formula  space group  case  method  electron affinity (EA) [eV]
AgMg₂InSe₄  Cm, No. 8  (001) surface plane, Se-terminated, with Mg beneath, from the bulk band edges  HSE06 hybrid DFT  5.54
Ca₆ZrSe₈  Fm3̄m, No. 225  (100) surface plane, Se-terminated, with Ca₄Se₂ beneath, from the bulk band edges  HSE06 hybrid DFT  2.86
NaLi3(NH2)4  I-4  (112) surface, ending in NaLiH over H, from the bulk band edges  r2SCAN meta-GGA  1.04
La₄Ge₃S₁₂  R3c, No. 161  (101̄0) surface plane, Ge-terminated, with LaS beneath, from the bulk band edges  r2SCAN meta-GGA  3.10
Sr4Ti5Si4O22  C2/m  (20-1) surface, ending in half a plane of O over Sr and O, from the bulk band edges  HSE06 hybrid DFT  2.73
double perovskite Ca₂AlTaO₆  -  (101̄) surface plane, terminated by half a layer of O, with half a layer of O, O, Ca₂AlTa, O and 2 O beneath, from the bulk band edges  HSE06 hybrid DFT  2.03
B20 RuGe  P2₁3, No. 198  (100) surface plane, Ru-terminated, with Ge beneath, from the bulk band edges  HSE06 hybrid DFT  3.97
C₁₄H₁₂N₄PbS₂  Pc, No. 7  (100) surface plane, H-terminated, with half a layer of C, N, H (out of HS) and C beneath, from the bulk band edges  HSE06 hybrid DFT  2.45
Ba2Al6O11  Pnnm  (010) surface, ending in Ba over 2 O, from the bulk band edges  HSE06 hybrid DFT  -1.31
double perovskite Ba₂ZnMoO₆  -  (100) surface plane, terminated by half a layer of Ba, with O beneath, from the bulk band edges  r2SCAN meta-GGA  1.69
SrTi₂O₅  C2, No. 5  (001) surface plane, terminated by half a layer of Sr, with O beneath, from the bulk band edges  HSE06 hybrid DFT  1.87
MgHgCd₂Se₄  I4̄2m, No. 121  (110) surface plane, MgHgSe₂-terminated, with Cd₂Se₂ beneath, from the bulk band edges  HSE06 hybrid DFT  4.72